First-principles data

We ran MS-B86bl on a (100)-oriented film of Ni2Pt6Nb (thickness: approx. 11 Å, indexing: ordered cell) and found that its average DOS within approximately ±0.2 eV of the Fermi level is 0.871 states/eV per atom.
When the (100) surface of Ba2Sr6Ca (space group C2/m) (12.5 Å film) is calculated with r2SCAN+SOC (remark: doubtful), the average DOS within approximately ±0.2 eV of the Fermi level is 1.481 states/eV per atom.
We ran SOGGA on trigonal TiHfN (space group #156) and found that its average DOS within approximately ±0.2 eV of the Fermi level is 0.993 states/eV per atom and its avg. Fermi velocity v_F is 2.323 10⁵ m/s.
When the (100) surface plane of tetragonal SnLa4Se3 (space group #139) (12.3 Å thick) is calculated with PBEsol, the average DOS within approximately ±0.2 eV of the Fermi level is 0.397 states/eV per atom.
We ran LDA on WAs (space group I41md) and found that its average DOS within approximately ±0.2 eV of the Fermi level is 0.652 states/eV per atom and its avg. Fermi velocity v_F is 3.982 10⁵ m/s.
When the (10-11) surface of Ag4Cu (space group R-3m) (9.8 Å film) is calculated with PBEsol, the average DOS within approximately ±0.2 eV of the Fermi level is 0.269 states/eV per atom.
When the (11-20) surface plane of rhombohedral ordered InP0.25As0.75 (space group #166) (7.9 Å thick) is calculated with HSE06, the average DOS within approximately ±0.2 eV of the Fermi level is 0.265 states/eV per atom.
When the (110) surface plane of cubic PtMgLiSb (space group #216) (6.9 Å thick) is calculated with HSE06, the average DOS within approximately ±0.2 eV of the Fermi level is 0.214 states/eV per atom.